{"formula": "BaSiF6", "sg": "Fm-3m, No. 225", "case": "(110) surface plane, 6.0 Å film", "xc": "r2SCAN+D4", "E_vac − E_CBM [eV]": 1.68}
{"formula": "ZnPt5Sc2", "sg": "Pbam, No. 55", "case": "(100) surface plane, 11.1 Å film", "xc": "PBEsol", "calculated VBM–CBM gap [eV]": 0.00}
{"formula": "CoSBr", "sg": "C2/m, No. 12", "xc": "r2SCAN+rVV10", "calculated minimum direct band gap [eV]": 0.925}
{"formula": "HfNH", "sg": "F-43m, No. 216", "case": "(110) surface plane, 8.7 Å film", "xc": "TASK", "ionization energy [eV]": 4.34}
{"formula": "Ru6WTa5", "sg": "Immm, No. 71", "xc": "r2SCAN", "average DOS within approximately ±0.4 eV of the Fermi level [states/eV per atom]": 0.506}
{"formula": "K2TiO3", "sg": "Cmcm", "case": "Hf substituting for Ti, 1 in 6", "xc": "HSE06", "a-axis length [Å]": 10.16, "unit-cell edge length b [Å]": 6.988, "c lattice constant [Å]": 5.516, "mean dopant–neighbour distance over the 5 closest atoms [Å]": 2.021, "relative change in mean atomic volume [%]": 2.182}
{"formula": "Sn3Ca9O2", "sg": "P-3m1, No. 164", "case": "Vac(Sn)[0] defect (site 2 of 2), 28-atom cell, from the pure elements", "xc": "HSE06", "remark": "doubtful: it includes the strain energy of another functional's geometry", "formation energy [eV]": 4.27}
{"formula": "Sn3Si6C", "sg": "Imm2, No. 44", "case": "(010) surface plane, 3.9 Å film", "xc": "PBEsol", "remark": "doubtful: the gap is so narrow that the bands may be crossed or inverted", "calculated minimum direct band gap [eV]": 0.073}
{"formula": "CsAgRuCl6", "sg": "P312", "xc": "PBEsol+DMFT", "highest long-lived on-site d-electron moment in the paramagnetic (PM) phase [μ_B]": 1.723, "largest instantaneous d-shell magnetic moment [μ_B]": 2.104}
{"formula": "Sc4Sb3AsO12", "sg": "R3m", "xc": "PBEsol", "electron effective mass m* [m0]": 0.69}
{"formula": "Co5Nb", "sg": "Cmmm, No. 65", "xc": "MACE-MPA-0 (machine-learned potential)", "arithmetic mean of the Voigt and Reuss shear moduli [GPa]": 100.6, "VRH-averaged elastic modulus E [GPa]": 259.3, "Poisson's ratio from the Hill-averaged bulk and shear moduli": 0.289, "polycrystalline longitudinal elastic wave velocity vl [km s⁻¹]": 6.128, "polycrystalline transverse sound velocity [km s⁻¹]": 3.339, "elastic Debye temperature θD [K]": 485.8}
{"formula": "Ga2In3PAs4", "sg": "Cm, No. 8", "case": "Ga(As)[0] defect (site 4 of 4), 30-atom cell, from the pure elements", "xc": "r2SCAN+D3(BJ)", "remark": "doubtful", "formation energy [eV]": 2.18}
{"formula": "AlMoNb2C2", "sg": "P3m1, No. 156", "case": "Mo(Al)[0] defect (next to 6 Al, 3 Mo and 3 Nb), 48-atom cell", "xc": "vdW-DF2", "average DOS within approximately ±0.4 eV of the Fermi level [states/eV per atom]": 0.453}
{"formula": "Fe4LaSr3O12", "sg": "Im-3m, No. 229", "xc": "BEEF-vdW", "remark": "doubtful", "spin polarisation near the Fermi level [%]": -48.55}
{"formula": "NiAs-type TiSe", "case": "Zn(Ti) defect, 1 in 18", "xc": "rev-vdW-DF2", "average DOS within approximately ±0.4 eV of the Fermi level [states/eV per atom]": 0.772}
{"formula": "AlCuBaSi2", "sg": "I-4m2, No. 119", "xc": "PBEsol", "B0 [GPa]": 79}